| Compound | Space group | Functional | TaC–NbC mixing energy (Fm-3m endmembers as reference) [meV per atom] |
|---|---|---|---|
| TaNb<sub>3</sub>C<sub>4</sub> | Pm-3m | DFT (LDA) | -2.225 |